- Pb₄C₃Ge [P3m1]: rev-vdW-DF2 ρ 8.838 g/cm^3, mean nearest-neighbour distance 2.370 Å, a-axis length 3.877 Å, lattice parameter c 13.53 Å, mean distance between the Pb site and its first-shell neighbors 2.346 Å